First-principles data

- reaction Ru(Me-amd)* + O* → Ru(CH3NC(CH3)NCH2)* + OH* on Ru(0001), Me-amd: N,N'-dimethylacetamidinate: harmonic transition-state theory on RPBE//rev-vdW-DF2 (remark: the barrier may be too low, as DFT didn't follow the whole path) log10 of the forward rate constant in s⁻¹ at 200 °C, per site at unit coverages 4.6, log10 of the forward rate constant in s⁻¹ at 300 °C, per site at unit coverages 6.3, log10 of the forward rate constant in s⁻¹ at 400 °C, per site at unit coverages 7.6, log10 of the backward rate constant in site⁻¹ s⁻¹ at 300 °C and unit coverages 5.9